Calculated properties

We ran DFT (LDA) on a (0001)-oriented PaPt3 surface (No. 194) (film thickness 5.0 Å) and found that its near-Fermi-level density of states (DOS, window half-width ≈ 0.2 eV) is 0.530 states/eV per atom.